{"compound": "a free-standing (001) film of 3 cation layers cut from polar orthorhombic (Pca21) ZrO2", "system": "polar axis c, with 1 × (OH⁻ added on the positive face and H⁺ added on the negative face) per 27 Å² cell", "method": "r2SCAN+rVV10", "remark": "not checked against measurements", "mean bond distance from O to its 2 nearest-neighbor cations at the surface the polarization points away from [Å]": 2.01, "mean net atomic charge from Bader analysis for oxygen bonded to 2 cations on the face at the negative end of the polarisation [e]": -1.24, "mean bond distance from O to its 3 nearest-neighbor cations at the surface the polarization points away from [Å]": 2.17, "mean net atomic charge from Bader analysis for oxygen bonded to 3 cations on the face at the negative end of the polarisation [e]": -1.35, "mean bond distance from O to its 4 nearest-neighbor cations at the surface the polarization points away from [Å]": 2.16, "mean net atomic charge from Bader analysis for oxygen bonded to 4 cations on the face at the negative end of the polarisation [e]": -1.33}
{"compound": "slab model of the monoclinic HfO₂ (001) surface (P21/c, free-standing, 6 cation layers)", "system": "in-plane lattice relaxed, with areas as cut, bare", "method": "r2SCAN+rVV10", "remark": "not checked against measurements", "mean bond length of surface oxygen with 2 cation neighbours [Å]": 1.99, "mean net Bader charge of surface O coordinated to 2 metal atoms [e]": -1.25, "mean bond length of surface oxygen with 3 cation neighbours [Å]": 2.06, "mean net Bader charge of surface O coordinated to 3 metal atoms [e]": -1.30, "mean bond length of surface oxygen with 4 cation neighbours [Å]": 2.21, "mean net Bader charge of surface O coordinated to 4 metal atoms [e]": -1.37}
{"compound": "freestanding Hf₀.₅Zr₀.₅O₂ membrane with (011) faces and 8 cation layers, derived from the polar oIII polymorph (Pca2_1)", "system": "polar axis c, Hf and Zr in alternate planes, at +1.5% biaxial strain, with 1 × (OH⁻ added on the positive face and H⁺ added on the negative face) per 39 Å² cell", "method": "r2SCAN+rVV10", "remark": "not checked against measurements", "mean bond length of oxygen with 2 cation neighbours on the positively polarised face [Å]": 1.99, "mean Bader partial charge on oxygen atoms bridging 2 cations at the face toward which the polarization points [e]": -1.26, "mean bond length of oxygen with 3 cation neighbours on the positively polarised face [Å]": 2.12, "mean Bader partial charge on oxygen atoms bridging 3 cations at the face toward which the polarization points [e]": -1.30, "average M–OH bond length for OH attached to 1 metal center at the P+ surface [Å]": 1.94, "mean Bader charge of OH ligands bound to 1 cation on the face at the positive end of the polarization [e]": -0.63}